r²SCAN+rVV10 gives a (11-2)-oriented monoclinic NaCuS2 surface (P2_1/c, monoclinic) (remark: may be polar) a surface energy γ of 0.46 J/m2.
r2SCAN predicts that monoclinic Ir2O5 (C2/c, monoclinic) has a volume per atom of 10.6 Å³ per atom.
r²SCAN+rVV10 gives orthorhombic CsHgTe (Immm, orthorhombic) a formation energy per atom of -0.78 eV per atom.
r2SCAN gives Na3Ag8Pb (R3m) a net magnetic moment μ of 0.00 μB per atom.
r2SCAN predicts that wurtzite LiBr (P6_3mc, hexagonal) has a relative total energy ΔE of the NaCl-type polymorph of 7 meV/atom.
r2SCAN predicts that wadsleyite (Mg2SiO4) has an incompressibility of 172 GPa. As measured, it has a bulk modulus of 172 GPa (wadsleyite, adiabatic).
the RPA on a reaction (on r²SCAN's orbitals) gives orthorhombic FeAs2 (Pnnm, orthorhombic) an energy required to release solid arsenic (RPA) of 0.53 eV per As atom.
r²SCAN+rVV10 predicts that a (01-12)-oriented rhombohedral BiAlO3 surface has a surface energy γ of 1.11 J/m2.